Simulation summary

At the rev-vdW-DF2 level, the band of the O-H stretch of weakly hydrogen-bonded OH bonded to two Zr (one mode per cell) at the reacting site after the step O-H* + HfCl4 → O-HfCl3* + HCl on hydroxylated monoclinic ZrO2(-111), with 4.5 bridging OH per nm² (1.3 nm² cell) (remark: the product may have lower forms) shows an average bond length for the stretching mode of 0.979 angstrom. At the optB88-vdW//rev-vdW-DF2 level, the reaction H2O* + O* → 2 OH* on Al-terminated RuAl(100) precovered with 20.5 O per nm² (1.07 nm² cell) (remark: not checked against measurements; the surface itself rearranges; an adsorbed state may be short-lived; the layer rearranges into a higher form than its reference, and a lower one may exist; the layer has a lower arrangement that the search missed; may include a further rebuilding of the surface) shows a reaction energy with each species adsorbed separately of -2.68 eV. According to ωB97M(2)//PBE0-D3(BJ), the gas-phase reaction Al(CH3CH(CH2)CH3)2(acac) → Al(CH3C(O)CHC(CH2)O)(CH3CH(CH2)CH3) + CH3CH(CH3)CH3 (acac: acetylacetonate) (remark: not checked against measurements) has a reaction enthalpy ΔrH at T = 298 K of 91.6 kJ/mol. According to r2SCAN, an O atom (of a hydroxyl; neighbours Ga at 1.92 Å (which has 3 O), In at 2.32 Å (6 O), In at 2.34 Å (6 O); H at 0.970 Å; 0.97 Å from the defect) at an O vacancy holding two H (charge +2; as one H on metal and a hydroxyl; the missing O was bonded to 2 In and 2 Ga; nearest metals Ga at 2.0 Å, In at 2.2 Å, Ga at 2.2 Å, In at 2.7 Å and Ga at 3.4 Å) in a-In-Ga-O (cation ratio In:Ga = 3:1) (remark: not checked against measurements; a learned potential made the glass; without the cell's charged background, about 0.2 eV higher per unit of positive charge; with the core hole its sign may differ) has an O 1s binding energy shift in the initial-state approximation, relative to the O mean in the pristine film of 1.53 eV and a ΔEB(O 1s, initial state) with respect to the same site in the defect-free cell of 2.10 eV. According to r2SCAN, an In atom (bonded to 6 O; 2.97 Å from the defect) at an O vacancy holding one H (charge -1; as H on metal; the missing O was bonded to 2 In, 1 Ga and 1 Zn; nearest metals Ga at 2.0 Å, In at 2.2 Å, In at 2.2 Å, Zn at 2.3 Å and In at 3.4 Å) in amorphous mixed oxide of indium, gallium and zinc in the atomic proportions 5:1:3 (remark: not checked against measurements; a learned potential made the glass; it may ionize in a larger cell; metals trap two of the electrons, and in HSE06 such forms are almost never as stable as charge +1; without the cell's charged background, about 0.2 eV higher per unit of positive charge; with the core hole its sign may differ) has an In 1s binding energy shift in the initial-state approximation, relative to the In mean in the pristine film of 0.14 eV and a ΔEB(In 1s, initial state) with respect to the same site in the defect-free cell of 0.28 eV. At the r2SCAN level, an O atom (bonded to 1 In, 2 Ga and 2 Zn; 3.04 Å from the defect) at interstitial H (charge -1; as H on metal; nearest metals Zn at 1.7 Å, Ga at 1.9 Å, In at 3.0 Å, In at 3.3 Å and Zn at 3.4 Å) in amorphous InGaZnO4 (remark: such values missed their lab check; a learned potential made the glass; usually not the lowest form at this charge) shows an oxygen-17 quadrupolar coupling C_Q of 2.31 MHz and a quadrupolar asymmetry parameter ηQ of 0.38. At the r2SCAN-D4//ωB97X-D3(BJ) level, gaseous ZrI (name: zirconium monoiodide) (remark: not checked against measurements; probably a little low, as the bonds to iodine come out too short) shows a vertical photodetachment energy of the anion of 1.00 eV. At the PBEsol + non-self-consistent spin-orbit coupling on rescaled r2SCAN geometries level, a freestanding 0.72-nm-thick (0001)-oriented thin film of TaN [P-6m2] (5 atomic layers, both faces Ta-terminated, with 6.7 O atoms/nm² adsorbed in an ordered layer on the top face, 300 K, current along [11-20]) (remark: not checked against measurements; a slightly lower magnetic state may exist; for the clean film: functionals differ widely on its moments) shows a ballistic conductance ratio G/G_clean (same crystallographic direction) of 0.913. At the RPBE//rev-vdW-DF2 level, Al(N(CH3)2)2Cl adsorbed on Al/Rh-terminated RhAl(110) (remark: the same calculation in rev-vdW-DF2 missed its lab check on binding energies) shows a ΔG of adsorption at 200 °C and a pressure of 10 Pa, harmonic adsorbate model of 0.46 eV, a ΔG of adsorption at 300 °C and a pressure of 10 Pa, harmonic adsorbate model of 0.77 eV and a ΔG of adsorption at 400 °C and a pressure of 10 Pa, harmonic adsorbate model of 1.09 eV. According to ωB97M-V/SMD//B3LYP-D4, the first transition state in the aqueous cleavage of the Si-Cl bond of Si(OH)3-Cl by F⁻ (3 further explicit waters, etchant at 1 mol/L, associative path; at this point: Si-F forms) has a Wiberg bond index of the Si–Cl bond to the leaving group of 0.75, a q_IAO(central Si) of 1.77 e, an IAO charge q(Cl) of the leaving atom of -0.45 e and a Wiberg index of the developing Si···F bond of 0.17. According to ωB97M-V without VV10//ωB97X-D3(BJ), gaseous CS (name: carbon monosulfide) has a dipole moment μ of 2.02 D. At the LAK on r2SCAN geometries level, an O atom (bonded to 2 In and 2 Zn; 3.74 Å from the defect) at an O vacancy holding two H (charge 0; as two H on metals; the missing O was bonded to 4 In; nearest metals In at 2.2 Å, In at 2.2 Å, In at 2.2 Å, In at 2.3 Å and In at 3.7 Å) in amorphous mixed oxide of indium, gallium and zinc in the atomic proportions 4:1:1 (remark: such values missed their lab check; a learned potential made the glass; includes a lasting rearrangement of the glass) shows an oxygen-17 quadrupolar coupling C_Q of 2.39 MHz. At the optB88-vdW on rev-vdW-DF2 geometries level, an ordered monolayer of the amine C4H11N (R-NH2 → RNH2*, R = butyl) on bare Co(0001) surface (3.81 molecules per nm², 1 per cell) (remark: this kind of calculation missed its lab check; such changes were mostly too negative; noisy by about 0.05 eV) shows a WF shift vs. uncoated substrate of -2.56 eV. According to ωB97M-V//ωB97X-D3(BJ), the gas-phase oxidative addition Ir(EtCp) + CH3CH2I → Ir(C2H5)(EtCp)I (remark: this method missed its lab check on transition metals' reaction enthalpies; strong spin-orbit coupling is left out) has an enthalpy change of the reaction at 298 K of -380.7 kJ/mol, a reaction free energy ΔG at 100 °C and 1 bar of -305.0 kJ/mol, a reaction free energy ΔG at 200 °C and 1 bar of -283.9 kJ/mol, a reaction free energy ΔG at 300 °C and 1 bar of -262.9 kJ/mol and a reaction free energy ΔG at 400 °C and 1 bar of -241.9 kJ/mol. At the r2SCAN+rVV10 level, Si2H6 adsorbed on a bare TiSi2 (C54) (001) slab (coverage 0.64 per nm², intact) (remark: not checked against measurements; partly dissociated, with a bond stretched by over 18%; the thin slab distorts; the surface is metastable, as it has a lower form; at best metastable, as a reacted form is lower in r2SCAN+rVV10) shows an E_slab+ads − E_slab − E_ads,free of -1.66 eV. According to rev-vdW-DF2//r2SCAN+rVV10, MoCl5 adsorbed on a full inhibitor layer of 1,2,4-triazole (bound by triazole + OH* → C2H2N3* + H2O; 2.7 per nm²) on amorphous Al2O3 with 7.2 OH per nm² (1.11 nm² cell) (remark: not checked against measurements; one patch of a glass that a learned potential made; the slab has a lower form) has a molecular adsorption energy (negative if bound) of -1.53 eV. At the TASK level, Zr2Ni2Sn [P4/mbm] (remark: not checked against measurements; the lattice has imaginary phonons at 295 K in one or more functionals) shows a ballistic conductance per unit area across the (001) plane of 0.717 ×10¹⁵ S/m², a ballistic conductance per unit area across the (100) plane of 0.262 ×10¹⁵ S/m², a ballistic conductance per unit area across the (110) plane of 0.251 ×10¹⁵ S/m², a ballistic conductance per unit area across the (101) plane of 0.657 ×10¹⁵ S/m², a ballistic conductance per unit area across the (111) plane of 0.611 ×10¹⁵ S/m² and a ballistic conductance per area, mean over all planes of 0.443 ×10¹⁵ S/m². According to RPBE//rev-vdW-DF2, SiCl3CH2CHCH2 dissociation into CH2CHCH2 and SiCl3 on the Ni-terminated (100) surface of δ-Ni2Si (lattice axes b < a < c) (remark: not checked against measurements) has a reaction energy with each species adsorbed separately of -0.60 eV. According to r2SCAN with HSE06 band edges, fluorine in an interstitial position (F_i) in beta-Ga2O3 [C2/m] (with the pure elements as reservoirs) (remark: a lower state may be missing; not checked against measurements) has a formation energy with the Fermi level at midgap of 0.19 eV and a favoured charge state with the Fermi energy at the middle of the band gap of -1 e. According to r2SCAN on r2SCAN+rVV10 geometries, a surface Ga atom (bonded to 3 N; 0.3 Å below the surface's top heavy atom; one of 6 alike) of clean (10-10)-oriented GaN surface has a ground-state Bader charge of Ga of 1.50 e and a final-state Bader charge of Ga, including the core-hole charge of 1.75 e. At the HSE06 level, silicon replacing tin (SiSn) in tetragonal rutile SnO2 (charge +1, spin 1/2, about C2v symmetry, nucleus: Sn with 6 O at 2.03 to 2.24 Å, 2.24 Å from the atom with the most spin, mean of 2 alike) shows a ∫(ρ↑ − ρ↓) dV over the atom's Voronoi cell of -0.006 electrons, a PAW-sphere s spin population of the atom of -0.003 electrons, a spin-up minus spin-down p occupation in the atom's PAW sphere of -0.006 electrons, an atomic d spin population ρd (PAW sphere) of -0.002 electrons and a f component of the site's PAW-sphere spin magnetisation of 0.001 electrons. According to r2SCAN+rVV10, the reaction [C2F3O2]* + HfCp(NMe2)3 → NMe2* + [C2F3O2]Hf(C5H5)(NMe2)2 (HfCp(NMe2)3 = (cyclopentadienyl)tris(dimethylamido)hafnium) at a full inhibitor layer of CF3COOH (bound by CF3COOH + NH2* → C2O2F3* + NH3; 3.4 per nm²), less one molecule per cell, on a-Si3N4 with 4.3 NH2/nm² and 4.3 NH/nm² (1.16 nm² cell) (remark: not checked against measurements; a higher saddle may lie on the way; an unconfirmed saddle; its edge-sharing tetrahedra may be unusually reactive; one patch of a glass that a learned potential made; the slab has a lower form) has an apparent barrier (transition state vs. separated reactants) of 2.20 eV and an ETS − EIS, with the adsorbed state as initial state (IS) of 3.23 eV. According to LAK with a full core hole on r2SCAN geometries, an O atom (neighbours Ga at 2.02 Å (which has 4 O), Zn at 2.03 Å (4 O), In at 2.14 Å (5 O), In at 2.15 Å (5 O); 2.39 Å from the defect) at an O vacancy (charge 0; the missing O was bonded to 1 In, 1 Ga and 2 Zn; nearest metals Ga at 1.7 Å, In at 1.8 Å, Zn at 1.9 Å, Zn at 2.8 Å and Zn at 2.9 Å) in amorphous mixed oxide of indium, gallium and zinc in the atomic proportions 5:1:6 (remark: such values missed their lab check; a learned potential made the glass) has an O K-edge absorption onset shift relative to the same atom without the defect of -0.29 eV and an O K-edge NEXAFS centroid shift referenced to the same atom without the defect of 0.00 eV. At the DD-RSH-CAM level, tungsten replacing aluminum (WAl) in AlN shows a closest tungsten–nitrogen distance, charge state 0 of 1.98 angstrom, a distance of the W atom from the lattice site, charge 0 of 0.20 angstrom, a closest tungsten–nitrogen distance, charge state -1 of 2.05 angstrom, a distance of the W atom from the lattice site, charge -1 of 0.51 angstrom, a closest tungsten–nitrogen distance, charge state -2 of 2.11 angstrom and a distance of the W atom from the lattice site, charge -2 of 0.25 angstrom. According to LC-ωPBE-D3(BJ)/SMD//B3LYP-D4, H2SO4-mediated Si–N bond cleavage in the Si(NHSiH3)2(OH)-NHSiH3 cluster model of SiN_x in water (3 further explicit waters, etchant at 1 mol/L, its parts already together, associative path) (remark: this method missed its lab check; the change with temperature is unreliable; ωB97M-V's Si-N barriers are far below those from measured etch rates) has a base-10 logarithm of the per-bond Eyring rate in s⁻¹ at 80 °C and a pre-associated etchant concentration of 1 mol L⁻¹ of 8.1 and a base-10 logarithm of the per-bond Eyring rate in s⁻¹ at 160 °C and a pre-associated etchant concentration of 1 mol L⁻¹ of 7.0. At the PBEsol level, sodium in an interstitial position (Na_i) in C [Fd-3m] (in the lowest form on its migration path) (remark: the same calculation in r2SCAN missed its lab check) shows a relaxation volume (charge state +1, electron reservoir at the VBM) of 13.8 Å³ and a relaxation volume in charge state +1 with the Fermi level at the conduction band minimum of 14.6 Å³. According to PBEsol on r2SCAN+rVV10 geometries, an unsupported 2-cation-layer HfO2 (111) slab cleaved from the monoclinic P21/c phase (with 4 × (O replaced by 2 F) on each face per 49 Å² cell) (remark: not checked against measurements; it may have no barrier to the lower form; only metastable) has a surface energy σ (mean of both faces, relative to the crystal and free HF and H2O at 0 K) of -0.61 J/m², an E_rel w.r.t. bulk monoclinic P21/c, HF(g) and H2O(g) at 0 K of -463.7 meV per cation, a ΔE_rxn per O exchanged for 2 F (clean-slab reference, HF consumed, H2O formed, negative if favored) of -1.503 eV and an abs(E_vac(top face) − E_vac(bottom face)) of 0.00 eV. According to optB88-vdW//PBE0-D3(BJ), the gas-phase reaction Ta2I10 → 2 TaI5 (remark: not checked against measurements) has a reaction enthalpy for dissociation at 298 K of 54.0 kJ/mol. According to CCSD(T)//ωB97X-D3(BJ), the gas-phase dissociative ionization e⁻ + Fe(C4H6) → Fe⁺ + 1,3-C4H6 + 2 e⁻ (ligand: butadiene) (remark: not checked against measurements; a ground state's spin is unsure) has a thermochemical threshold Eth(0 K) of 8.80 eV. At the scalar-relativistic LDA level, a two-atom system of uncharged Mn and La in free space (lowest electronic state found, relative to the separate atoms) (remark: not checked against measurements) shows a two-body interaction energy at 1.3 Å separation of 25.12 eV, a two-body interaction energy at 1.4 Å separation of 12.94 eV, a two-body interaction energy at 1.5 Å separation of 5.462 eV, a two-body interaction energy at 1.6 Å separation of 1.049 eV, a two-body interaction energy at 1.8 Å separation of -2.880 eV and a two-body interaction energy at 2 Å separation of -3.634 eV. According to CCSD(T)//ωB97X-D3(BJ), the gas-phase ion-pair formation e⁻ + Ru(C4H6) → Ru⁻ + 1,3-C4H6⁺ + e⁻ (ligand: butadiene) (remark: not checked against measurements; some of this molecule's thresholds have a large triples correction; an atom's spin-orbit lowering may be too small) has a thermochemical threshold Eth(0 K) of 10.47 eV. According to RPBE//rev-vdW-DF2, the reaction Ru(cymene)(chd)* → Ru(cyclo[C(CH(CH3)2)CHCHC(CH2)CHCH])(chd)* + H* on Ru(0001) (chd: 1,3-cyclohexadiene, cymene: p-cymene) has a saddle-point energy with respect to the gaseous reactant of 1.45 eV.